formula; space group; theory; remark; magnetic moment [μ_B/atom]
tetragonal Ni₉Mn₈Li₁₀Ge₉; I4̄m2, No. 119; r2SCAN; -; 0.85
tetragonal rhenium tetrafluoride (ReF₄); I4/mmm, No. 139; r²SCAN+rVV10; -; 0.00
tetragonal CrK₄S₄; P4̄2₁c, No. 114; PBE; -; 0.00
cubic CuLa₂Br; Fm3̄m, No. 225; r2SCAN; -; 0.29
trigonal V₈O₇F₂; P3̄m1, No. 164; r²SCAN+U+rVV10; -; 0.00
hexagonal Bi₂MnSc; P6̄m2, No. 187; r2SCAN; the magnetic order is undecided; 0.96
rhombohedral Mn₂Na₃Sb₃O₁₂; R3, No. 146; r²SCAN+U; the magnetic order is undecided; 0.10
trigonal Ti₂LiS₄; P3̄m1, No. 164; r2SCAN; -; 0.00
rhombohedral ZnMgS₂; R3̄m, No. 166; HSEsol; -; 0.00
monoclinic Sc₂ICl₂; C2/m, No. 12; r²SCAN+rVV10; -; 0.00
hexagonal yttrium monoiodide (YI); P6̄m2, No. 187; r²SCAN+rVV10; -; 0.00
tetragonal lithium tungstate (Li₂WO₄); I4̄2d, No. 122; HSE06; -; 0.00
tetragonal Sn₅Mg₂; I4̄m2, No. 119; r2SCAN; -; 0.00
orthorhombic Pt₃Y₂Ce; Cmcm, No. 63; r2SCAN; the magnetic order is undecided; 0.00
monoclinic BeSr₃LiAs₃; P2₁/m, No. 11; r²SCAN+rVV10; -; 0.00
Li2MgSiO4; I-42m; r²SCAN+U; -; 0.00
hexagonal HgKAs; P6₃/mmc, No. 194; HSE06; -; 0.00
CaNiSb; P213; PBE; -; 0.00
orthorhombic triuranium octoxide (U₃O₈); Cmmm, No. 65; r²SCAN+U; -; 0.00
monoclinic Au₂Na₃O₄F; C2/m, No. 12; r2SCAN; -; 0.00
orthorhombic ZnIrMg; Pnma, No. 62; r2SCAN; -; 0.00
hexagonal Nb₃MnS₆; P6₃22, No. 182; r2SCAN; -; 0.43
monoclinic lithium orthogermanate (Li₄GeO₄); C2, No. 5; r²SCAN+rVV10; -; 0.00
RbSb2; C2/m; r²SCAN+rVV10; -; 0.00
V6ZnP; Pm-3; PBE; -; 0.00
tetragonal AlPt₄Si; P4/nmm, No. 129; r2SCAN; -; 0.00
PtAgIn3Al; P4/nmm; r2SCAN; -; 0.00
cubic Nb₃Sb₂Te₅; I4̄3m, No. 217; PBE; -; 0.00
Ta3Re2Ni2C3; I4/mmm; r2SCAN; -; 0.00
Cs2CoFeO6; Pm; r²SCAN+U; -; 0.00
orthorhombic cadmium metatantalate (CdTa₂O₆); Aea2, No. 41; r2SCAN; -; 0.00
monoclinic C₂NCl₅; P2₁/m, No. 11; r²SCAN+D4; -; 0.00